Q: What does harmonic transition-state theory on r2SCAN+rVV10//rev-vdW-DF2 give for the loss of one Cl atom from adsorbed MoOCl$_{3}$ to the Mo(110) surface, leaving MoOCl$_{2}$* and Cl*, at a chlorine precoverage of 8.0 atoms per nm² (periodic surface cell of 1.12 square nanometres) (remark: the same calculation in rev-vdW-DF2 missed its lab check on clean surfaces' barriers; the layer rearranges into a higher form than its reference, and a lower one may exist; the barrier may be too high, as the path starts above the reactants' lowest state; may be too fast, as any rise to the separated fragments isn't counted)?
A: The log10 of the forward rate constant in s⁻¹ (200 °C) is 4.1, the log10 of the forward rate constant in s⁻¹ (300 °C) is 5.7 and the log10 of the forward rate constant in s⁻¹ (400 °C) is 6.9.

Task: estimate the harmonic transition-state theory on RPBE//rev-vdW-DF2 result for the reaction Ru(cymene)(tmm)* + O* → Ru(cymene)* + CH2C(CH2)CH2O* on Ru(0001) precovered with 5.0 O per nm² (1.59 nm² cell, cymene: p-cymene, tmm: trimethylenemethane) (remark: a lower minimum lies just before the saddle; DFT didn't follow the whole path; may be too fast, as any rise to the separated fragments isn't counted).
Answer: log10 of the forward rate constant in s⁻¹ (200 °C, per site at unit coverages) 12.2, log10 of the forward rate constant in s⁻¹ (300 °C, per site at unit coverages) 12.4 and log10 of the forward rate constant in s⁻¹ (400 °C, per site at unit coverages) 12.5

Task: estimate the harmonic transition-state theory on r2SCAN+rVV10//rev-vdW-DF2 result for the transfer of one iodine atom from CH$_{3}$CH$_{2}$I* to the surface, leaving C$_{2}$H$_{5}$*, on Rh(111) initially covered with 1.9 Cp rings/nm² (periodic surface cell of 1.57 square nanometres) (remark: the same calculation in rev-vdW-DF2 missed its lab check on clean surfaces' barriers; the slab's lower magnetic state isn't used).
Answer: log10 of the forward rate constant in s⁻¹ (200 °C) 9.6, log10 of the forward rate constant in s⁻¹ (300 °C) 10.2, log10 of the forward rate constant in s⁻¹ (400 °C) 10.6 and log10 of the backward rate constant in s⁻¹ (300 °C, per site at unit coverages) -3.2